W diffusion in bulk fcc Rh by DFT-PBEsol (remark: the same calculation in r2SCAN missed its lab check) => activation energy including any defect formation 4.44 eV
volume diffusion of ruthenium in copper by RPBE+D4 (remark: the same calculation in r2SCAN missed its lab check) => activation energy including any defect formation 2.90 eV
Sb diffusion along the (10-11)[1-210] symmetric tilt grain boundary in hcp Ru by DFT-PBEsol (remark: the same calculation in r2SCAN missed its lab check) => activation energy including any defect formation (along [1-210]) 3.72 eV, activation energy including any defect formation (along [10-1-2]) 4.45 eV, activation energy in the easiest direction minus the bulk's -1.29 eV, activation energy in the easiest direction minus the bulk's, plus the segregation energy -1.62 eV